Si: silicon with 1 B and 3 N added, and 3 Si removed, structure 51a879 by PBEsol -> energy from the start 0.97 eV
HfO2: polar orthorhombic HfO2 with 2 Si added, and 2 Hf and 1 O removed, in charge state +2, structure 84f54b by PBEsol -> energy from the start -0.78 eV